DFT results

According to the RPA on two polymorphs (on r2SCAN's orbitals), C49 Si2Ti [Cmcm, #63] has an energy above the other structure by the RPA of -5 meV per atom.